First-principles data

According to r2SCAN, amorphous In₀.₅₆Zn₀.₃₄Ge₀.₁O₁.₃₈ (remark: a learned potential made the glass) has a dielectric constant κ (static) of 14.2.
According to r2SCAN with HSE06's shift, amorphous Hf₀.₉Al₀.₁O₁.₉₅ (remark: a learned potential made the glass) has a calculated Tauc gap of 5.45 eV and a refractive index n at λ = 633 nm of 2.059.
According to r2SCAN with HSE06's shift, amorphous Al59Ta34La7 oxide (remark: a learned potential made the glass) has a calculated Tauc gap of 5.06 eV and a refractive index n at λ = 633 nm of 1.844.
According to r2SCAN with HSE06's shift, amorphous Nb₀.₆₁La₀.₁₇Ti₀.₁₂Si₀.₁O₂.₂₂ (remark: a learned potential made the glass) has a calculated Tauc gap of 4.22 eV and a refractive index n at λ = 633 nm of 2.117.
At the r2SCAN with HSE06's shift level, amorphous Ag₅Sb₆Se₈₉ (remark: a learned potential made the glass) shows a refractive index n at λ = 1550 nm of 3.054.
According to r2SCAN with HSE06's shift, amorphous Si₀.₅₈Ca₀.₄₂O₁.₅₈ (remark: a learned potential made the glass) has a calculated Tauc gap of 6.29 eV and a refractive index n at λ = 633 nm of 1.612.
According to r2SCAN with HSE06's shift, amorphous Si53Al47 oxide (remark: a learned potential made the glass) has a calculated Tauc gap of 6.27 eV and a refractive index n at λ = 633 nm of 1.538.
According to r2SCAN with HSE06's shift, amorphous Al₀.₃₈Hf₀.₃₃Y₀.₂₉O₁.₆₆₅ (remark: a learned potential made the glass) has a calculated Tauc gap of 5.80 eV and a refractive index n at λ = 633 nm of 1.911.
According to r2SCAN, amorphous Ge₁₄S₁₄Se₅₈Si₁₄ (remark: a learned potential made the glass) has a dielectric constant κ (static) of 6.15.
According to r2SCAN, amorphous Ti₀.₄La₀.₃₄Al₀.₂₆O₁.₇ (remark: a learned potential made the glass) has a dielectric constant κ (static) of 19.6.
At the r2SCAN level, amorphous SiYOxNy (Si:Y = 89:11, O:N = 13:87) (remark: a learned potential made the glass) shows a dielectric constant κ (static) of 9.31.
At the r2SCAN+rVV10 level, amorphous In38Sn35Ge15W12 oxide (remark: a learned potential made the glass) shows a density (d) of 6.469 g cm⁻³, a Young's modulus of 101 GPa, a mean cation coordination number of 5.55, a mean bond length of 2.044 Å and a ΔEf of -1.84 eV per atom.